Calculated properties

V substituting for Ti in TiMnGa4 [P4/mmm] (1 in 4) was studied in DFT-PBEsol, where its energy of substitution equals 0.47 eV. Within N12, Zn_Mg in Rh3MnMg2 [No. 123] (on 1 of 8 sublattice sites) is found to have a near-Fermi-level density of states (DOS, window half-width ≈ 0.4 eV) of 0.796 states/eV per atom, a net spin magnetic moment per cell of 0.062 μ_B and a largest atomic spin magnetic moment of 3.249 μ_B.